Calculated properties

compound  symmetry  functional  result
tetragonal Mg5Pd4Al4  I4/m  r2SCAN  colour CIELAB (L*) 86; colour CIELAB (a*) 2; colour CIELAB (b*) -3; colour CIELAB (C*) 3
orthorhombic BeNiPdO4  Imma  r2SCAN+U  mean electron mass 0.73 electron masses
tetragonal YTaGe  P4/nmm  r2SCAN  energy of formation -0.7 eV per atom
monoclinic Cs2Ag2UTe4  C2/m  r2SCAN+rVV10  electron density of states mass 2.8 m_e; effective density of conduction states at 300 K 1.2e+20 per cm³; distance to the next conduction band of its spin 0.23 eV; distance to the conduction bottom of the other spin 1.05 eV; hole mass 0.91 m_e; hole density of states mass 1.3 m_e
monoclinic Sc8PtAg2  C2/m  r2SCAN  calculated band gap 0.0 eV
orthorhombic HfTa2Rh5  Pbam  r2SCAN  interband ε2 (0.5 eV) 68; interband ε2 (0.75 eV) 46; interband ε2 (1 eV) 34; interband ε2 (1.25 eV) 35; interband ε2 (1.5 eV) 32; interband ε2 (2 eV) 28
rhombohedral BaRh2Zn  R3m  r2SCAN  width of hyperbolic range 0.00 eV; mean interband ε2 from 800 to 2500 nm 21
Ca2Cu5Au12  R-3m  r2SCAN  plasma frequency 5.47 eV; rms Fermi velocity 8.63 ×10⁵ m/s; resistivity times mean free path 15.0 ×10⁻¹⁶ Ω m²; lowest plasma frequency 4.70 eV; highest plasma frequency 6.74 eV; resistivity times mean free path along best axis 10.6 ×10⁻¹⁶ Ω m²